Q: What does RPBE//rev-vdW-DF2 give for the reaction cyclo[C(C)CCC(CC)CHCH]* → cyclo[C(C)CCC(C)CHCH]* + C* on Ru(10-15) (remark: not checked against measurements)?
A: The ΔrE for separately adsorbed species is 0.16 eV.